Simulation summary

Zr8Ga4BC3 [R-3m] by r²SCAN+SOC (remark: doubtful: it includes the strain energy of another functional's geometry) → E_mix (ref. Zr2GaC and Zr2GaB, both R-3m) -0.432 meV per atom